- reconstructed β-Si$_3$N$_4$(0001) surface, free of adsorbates, one impact of a neutral 25 eV Ar atom, 0° incidence, targeted 0.1 Å from the highest atom, which is N, passing 0.10 Å from N level with the top and 1.47 Å from Si 0.6 Å under the top, 0 K slab, z positive into the surface from the host's highest atom: r2SCAN molecular dynamics (remark: one trajectory, not a mean) gain in potential energy (at 1.2 fs) 0.00 eV, gain in potential energy (at 7.1 fs) 0.22 eV, gain in potential energy (at 13.1 fs) 2.03 eV, gain in potential energy (at 19.7 fs) 8.13 eV, gain in potential energy (at 23 fs) 9.89 eV, gain in potential energy (at 31.3 fs) 9.28 eV